Calculated properties

We ran r²SCAN+rVV10 on Sr6Sn2NF (Fm-3m) and found that its energy above hull (E_hull) is 0.0 meV/atom, its E_coh is 3.81 eV atom⁻¹, its crystal density is 4.72 g/cm^3 and its E_form (SOC) is -1.384 eV atom⁻¹.

When CuCoHfS4 (Imma) is calculated with r2SCAN, the energy above hull (E_hull) is 54 meV/atom, the E_coh is 4.81 eV atom⁻¹, the crystal density is 5.76 g/cm^3 and the E_form (SOC) is -0.979 eV atom⁻¹.